Computed values

Q: What does HSEsol give for Ga2Al2In3SbAs6 in Cm?
A: The computed energy band gap is 0.8 eV.

Q: What does r2SCANh give for Hg3Mg2SeTe4 in R3m (constrained to the Mg2Hg3STe4 lattice)?
A: The computed energy band gap is 0.5 eV.

Task: estimate the PBEsol+DMFT result for Co2CsP2 in I4/mmm (-0.8% [001] uniaxial strain).
Answer: computed energy band gap 0.0 eV

Q: What does HSE give for Ga4InN5 in Imm2 (constrained to the InAl4N5 lattice)?
A: The computed energy band gap is 2.6 eV.
In the lab, In0.20Ga0.80N (alloy, P63mc) shows a band gap of 2.4 eV (film, 298 K, n-type, corrected for Fermi energy using interpolated electron mass, resonant Raman scattering).

Q: What does r²SCAN give for FeB-type HfSi (applied [010]–[100] shear of +2.25%)?
A: The computed energy band gap is 0.0 eV.

Q: What does r²SCAN give for Hf4SrBa3O12 in Amm2 ((001) plane strained biaxially by +2.4%)?
A: The computed energy band gap is 4.0 eV.

Task: estimate the HSE result for TiTa2C3 in Immm (on the lattice of HfTa2C3).
Answer: computed energy band gap 0.0 eV

Q: What does SCAN give for PbMgSe2 in P-3m1?
A: The computed energy band gap is 0.8 eV.

Task: estimate the PBE0 result for Rb2NaInI4 in P2/m (+0.75% biaxial strain in the (100) plane).
Answer: computed energy band gap 4.1 eV

Task: estimate the HSE result for PbSe in R3m.
Answer: computed energy band gap 2.0 eV
As measured, PbSe (phase not stated) has a band gap of 0.27 eV (bulk).

Q: What does PBE0-1/3 give for CaGe4O9 in C2 (under biaxial strain of +1% in the (010) plane, other dimensions fixed)?
A: The computed energy band gap is 6.6 eV.

Q: What does HSE give for Ca3Mg2Cu2As4 in P-3m1?
A: The computed energy band gap is 1.0 eV.

Q: What does DD-r2SCANH give for GaS2 in P1?
A: The computed energy band gap is 2.9 eV.

Q: What does HSE06+D3(BJ) give for HfSn2S5Se in Cm (-3% uniaxial strain along [001])?
A: The computed energy band gap is 1.4 eV.

Q: What does evGW0@PBEsol give for AlB2N3 in Cmc21 (at 8 GPa)?
A: The computed energy band gap is 6.1 eV.

Q: What does OFR2 give for Sn2Al2Se3S in Fmm2 (-1.5% [010] uniaxial strain)?
A: The computed energy band gap is 0.0 eV.

Q: What does DFT-LDA give for Ca3MgSr2Ba6 in Imm2 (+1.5% [100] uniaxial strain)?
A: The computed energy band gap is 0.0 eV.

Q: What does HSE give for Hg4Cd2Se5S in Cm?
A: The computed energy band gap is 0.5 eV.

Task: estimate the HSE result for GaCd2NaS4 in I-42m.
Answer: computed energy band gap 2.8 eV

Task: estimate the HSE result for GaZnHf4C2 in P-6m2.
Answer: computed energy band gap 0.0 eV

Task: estimate the BLYP result for ZnCoSr2O2Se2 in P3m1 (-0.5% [11-20] uniaxial strain) (remark: not the ground state).
Answer: computed energy band gap 0.3 eV

Q: What does MGGAC give for hexagonal Ga2S3 in P61?
A: The computed energy band gap is 3.0 eV.
Experimentally, Ga2S3 (Cc) has a band gap of 2.8 eV.

Q: What does DD-PBE0 give for MoLi3O3F3 in R3 ((0001) plane strained biaxially by -2%)?
A: The computed energy band gap is 7.3 eV.

Q: What does rVV10 give for CdI2-type HfSe2?
A: The computed energy band gap is 0.4 eV.
When it is measured, the band gap is 1.1 eV.